Computed values

r2SCAN+rVV10 with HSE06 band edges predicts that the 2D heterostructure PtTeSe/Mo<sub>0.75</sub>W<sub>0.25</sub>Te<sub>2</sub> has an electron barrier from the lower sheet into the upper of -0.593 eV.

a dielectric-dependent hybrid + SOC gives SrZrO<sub>3</sub>/PbSnO<sub>3</sub>, coherently strained to (001)-oriented SrZrO<sub>3</sub> (remark: this method failed a lab check: barrier for electrons) an electron barrier from the first layer into the second of -1.92 eV.

a dielectric-dependent hybrid + SOC predicts that Ba<sub>0.5</sub>Pb<sub>0.5</sub>ZrO<sub>3</sub>/Ba<sub>0.5</sub>Pb<sub>0.5</sub>SnO<sub>3</sub>, coherently strained to (001)-oriented BaSnO<sub>3</sub> has a hole barrier from the first layer into the second of 0.696 eV, a calculated first layer's gap of 4.29 eV and a calculated second layer's gap of 2.96 eV.

r2SCAN+rVV10 predicts that Cm ScAl3N4(010) [wurtzite (11-20)] on P63/mmc Al5C3N(0001) has a work of separation of 1.49 J/m², a shortest distance across of 1.90 Å and an interface dipole of 0.126 eV.

r2SCAN+rVV10 with HSE06 band edges gives Fm-3m CaO(100) on a F-43m AlAs(110) substrate a valence offset (film less substrate) of -2.30 eV and a conduction offset (film less substrate) of 1.03 eV.

r2SCAN+rVV10 with HSE06 band edges gives Pnma SrIn<sub>2</sub>O<sub>4</sub>(001) on a C2/c BiVO<sub>4</sub>(110) substrate a valence offset (film less substrate) of -0.0735 eV and a conduction offset (film less substrate) of 0.275 eV.

r²SCAN gives Tl3Ti on amorphous HfO2 (remark: a learned potential made the glass) a work function of the parted electrode of 3.45 eV and a unrelaxed work of separation of 1.13 J/m².

r2SCAN+rVV10 predicts that the YVO<sub>4</sub>(100)–Cu(111) interface has a spacing of 1.93 Å.

r2SCAN+rVV10 gives Cmcm CaAg(010) on Pnma Ru<sub>2</sub>Si(100) a work of separation of 2.79 J/m², a shortest distance across of 2.72 Å and a contact potential of -1.64 eV.

r2SCAN+rVV10 with HSE06 band edges predicts that P6<sub>3</sub>mc CdS(10-10) on a R-3m KLaTe<sub>2</sub>(10-14) substrate has a valence offset (film less substrate) of -0.942 eV and a conduction offset (film less substrate) of -0.709 eV.

r2SCAN+rVV10 gives Imm2 Cu<sub>2</sub>SnTe<sub>3</sub>(010) on Pnma Ru<sub>2</sub>Si(010) a work of separation of 1.86 J/m², a shortest distance across of 2.42 Å and a contact potential of -0.414 eV.

HSE06 + SOC predicts that InGaP (In content 50%)/In<sub>0.3125</sub>Al<sub>0.125</sub>Ga<sub>0.5625</sub>P, coherently strained to (001)-oriented GaAs has an electron barrier from the first layer into the second of 0.0904 eV, a hole barrier from the first layer into the second of -0.00725 eV, a calculated first layer's gap of 1.94 eV and a calculated second layer's gap of 2.02 eV.

r²SCAN predicts that amorphous SiO<sub>2</sub>/HfO<sub>2</sub> with a mixed-oxide dipole layer (75% Dy, 25% Sc) (remark: a learned potential made the glass) has a threshold shift of -0.432 V, an added thickness of 2.45 Å and an energy per cation from its crystalline oxide of 0.030 eV.

r2SCAN+rVV10 with HSE06 band edges predicts that P-3m1 Ge2Sb2Te5(0001) on P4/nmm NaMgAs(001) has a valence offset (film less substrate) of -0.317 eV and a conduction offset (film less substrate) of -1.74 eV.

r2SCAN+rVV10 with HSE06 band edges gives SnS on ZnPS3 (remark: this method failed a lab check: barrier for holes) a hole barrier from the lower sheet into the upper of -1.70 eV.

r2SCAN+rVV10 gives P2<sub>1</sub>/c La<sub>2</sub>Si<sub>2</sub>O<sub>7</sub>(011) on Fd-3m Si(110) a work of separation of 0.978 J/m², a shortest distance across of 1.71 Å and an interface dipole of -3.02 eV.